Computed values

Compound  Functional  Remark  ΔH‡ (298 K, singlet path, vs. separated reactants) [kJ mol⁻¹]
protonolysis reaction Ta(CH$_{3}$)$_{2}$Cl$_{2}$F(g) + HF(g) → Ta(CH$_{3}$)Cl$_{2}$F$_{2}$(g) + CH$_{4}$(g)  ωB97M-V//ωB97X-D3(BJ)  this method missed its lab check on activation energies  11.6